DFT results

[DFT-r2SCAN] 2H-MoSe₂, molybdenum-site tin (SnMo), substitution level 1/8: net spin magnetisation per cell = 1.988 μB, maximum spin magnetic moment on a single atom = 0.501 μB
[N12] trigonal Sc₃GaAl₂N₆ (space group P3̄m1), neutral scandium vacancy (VSc) (site 1 of 2), periodic cell with 48 atoms (remark: doubtful: the moment doesn't fit the electron count, so bands are partly filled on this k-mesh): net spin magnetisation per cell = 2.456 μB, maximum spin magnetic moment on a single atom = 0.325 μB
[DFT (LDA)] Ag2ZnSiS4 (space group Pc), As substituting for S (site 2 of 4), 1 in 16: net spin magnetisation per cell = 1 μB, maximum spin magnetic moment on a single atom = 0.481 μB
[DFT-PBEsol] perovskite GdScO₃, gadolinium-site erbium (ErGd), 12.5% Er-doped: net spin magnetisation per cell = 52 μB, maximum spin magnetic moment on a single atom = 6.774 μB
[DFT-r2SCAN] wurtz-stannite AgCd₂GaS₄, gallium-site nickel (NiGa), substitution level 1/4: net spin magnetisation per cell = 3 μB, maximum spin magnetic moment on a single atom = 1.539 μB
[rSCAN] orthorhombic ordered CrSeCl₀.₅I₀.₅ (space group Pmm2), iodine-site bromine (BrI), substitution level 1/4: net spin magnetisation per cell = 24 μB, maximum spin magnetic moment on a single atom = 3.143 μB
[DFT (LDA)] tetragonal LiF (space group I4/mmm), fluorine-site oxygen (OF), -1.6% equibiaxial strain parallel to (001), O doping level 6.25%: net spin magnetisation per cell = 1 μB, maximum spin magnetic moment on a single atom = 0.480 μB
[DFT-PBEsol] Ta2AlC MAX phase (space group P63/mmc), Fe substituting for Al, 1 in 8 (remark: doubtful): net spin magnetisation per cell = 2.958 μB
[TM] monoclinic Sr₆Sn₂O (space group P2₁/c), neutral oxygen vacancy (VO), periodic cell with 36 atoms (remark: doubtful): net spin magnetisation per cell = 0.101 μB, maximum spin magnetic moment on a single atom = 0.002 μB
[DFT-r2SCAN] orthorhombic SrCu₂O₂ (space group Fddd), copper-site selenium (SeCu), substitution level 1/12: net spin magnetisation per cell = 1.002 μB, maximum spin magnetic moment on a single atom = 0.259 μB
[r2SCAN+D3(BJ)-ATM] Mo2SSe2Te, Br substituting for S in a sheet, 25% Br: net spin magnetisation per cell = 1 μB, maximum spin magnetic moment on a single atom = 0.569 μB
[DFT (LDA)] monoclinic ordered In₀.₅Ga₀.₅S₀.₅Se₀.₅ (space group C2/m), sulfur-site phosphorus (PS), substitution level 1/6 (remark: doubtful): net spin magnetisation per cell = 0.333 μB, maximum spin magnetic moment on a single atom = 0.175 μB
[r2SCAN+rVV10] rhombohedral Sr₃NiPbO₆ (space group R3̄c), oxygen-site sulfur (SO), substitution level 1/24: net spin magnetisation per cell = 8 μB, maximum spin magnetic moment on a single atom = 1.629 μB
[r2SCAN+rVV10] RbK2TlCl4 (space group P2/m), S substituting for Cl (next to 3 K, 1 Rb and 2 Tl), 1 in 16: net spin magnetisation per cell = 1 μB, maximum spin magnetic moment on a single atom = 0.564 μB
[r2SCAN+rVV10] orthorhombic Ca₂CoCuN₂ (space group Pmmm), neutral copper on the calcium site (CuCa), periodic cell with 24 atoms (remark: doubtful: the moment doesn't fit the electron count, so bands are partly filled on this k-mesh): net spin magnetisation per cell = 0.605 μB, maximum spin magnetic moment on a single atom = 1.661 μB
[MS-PBEl] AsOF (space group P21), neutral As vacancy, 36-atom cell: net spin magnetisation per cell = 1 μB, maximum spin magnetic moment on a single atom = 0.231 μB